Crystal  Symmetry  Functional  Result
F2OTl4  C2/m, No. 12  r²SCAN+rVV10  minimum optical phonon frequency at q = 0 29 cm^-1; highest phonon frequency at Γ with the non-analytical term correction 389 cm^-1; average polar-mode frequency ⟨ω⟩ 44 cm^-1
BrSeY  Pmmn, No. 59  r²SCAN+D4  minimum optical phonon frequency at q = 0 51 cm^-1; highest phonon frequency at Γ with the non-analytical term correction 263 cm^-1
AgSeTl  Pnma, No. 62  r²SCAN+rVV10  minimum optical phonon frequency at q = 0 24 cm^-1; maximum phonon frequency ω_max 162 cm^-1
NaS2Sc  R-3m, No. 166  r²SCAN+rVV10  minimum optical phonon frequency at q = 0 152 cm^-1; highest phonon frequency at Γ with the non-analytical term correction 390 cm^-1
alpha-SSn  -  r²SCAN+rVV10  minimum optical phonon frequency at q = 0 42 cm^-1; highest phonon frequency at Γ with the non-analytical term correction 292 cm^-1
MgNaO4P  P2_1/c, No. 14  r²SCAN+rVV10  minimum optical phonon frequency at q = 0 72 cm^-1; highest phonon frequency at Γ with the non-analytical term correction 1177 cm^-1
GeMgSnTe3  P3m1, No. 156  r²SCAN+rVV10  minimum optical phonon frequency at q = 0 5 cm^-1; highest phonon frequency at Γ with the non-analytical term correction 239 cm^-1
MgCuSb  F-43m  r²SCAN+rVV10  minimum optical phonon frequency at q = 0 88 cm^-1; highest phonon frequency at Γ with the non-analytical term correction 272 cm^-1
B2F8LiNa  P-4, No. 81  r²SCAN+rVV10  minimum optical phonon frequency at q = 0 -21 cm^-1; highest phonon frequency at Γ with the non-analytical term correction 1148 cm^-1
TeSeO4  P21  r²SCAN+rVV10  minimum optical phonon frequency at q = 0 38 cm^-1; highest phonon frequency at Γ with the non-analytical term correction 907 cm^-1; smallest principal static dielectric constant 20.91
Br5CsSn2  Ima2, No. 46  r²SCAN+rVV10  minimum optical phonon frequency at q = 0 30 cm^-1; highest phonon frequency at Γ with the non-analytical term correction 187 cm^-1; average polar-mode frequency ⟨ω⟩ 37 cm^-1
I4O3Tl4  Cm, No. 8  r²SCAN+rVV10  minimum optical phonon frequency at q = 0 -13 cm^-1; highest phonon frequency at Γ with the non-analytical term correction 770 cm^-1
Cl2KTl  P4/mmm, No. 123  r²SCAN+rVV10  minimum optical phonon frequency at q = 0 31 cm^-1; highest phonon frequency at Γ with the non-analytical term correction 201 cm^-1; average polar-mode frequency ⟨ω⟩ 36 cm^-1
LuSBr  Pmmn  r²SCAN+rVV10  minimum optical phonon frequency at q = 0 54 cm^-1; highest phonon frequency at Γ with the non-analytical term correction 348 cm^-1; smallest principal static dielectric constant 5.19
NaCuHfSe3  Cmcm  r²SCAN+rVV10  minimum optical phonon frequency at q = 0 42 cm^-1; highest phonon frequency at Γ with the non-analytical term correction 233 cm^-1; average polar-mode frequency ⟨ω⟩ 63 cm^-1
AgBTe2  I-42d, No. 122  r²SCAN+rVV10  minimum optical phonon frequency at q = 0 28 cm^-1; highest phonon frequency at Γ with the non-analytical term correction 530 cm^-1